With DFT-PBEsol, we obtain for Ba3AsPO2Se6 in P3m1 (remark: doubtful: the cell and its end members may not have kept one structure) a formation energy referenced to the P3̄m1 phases of Ba₃P₂O₂Se₆ and Ba₃As₂O₂Se₆ of 1.589 meV atom⁻¹.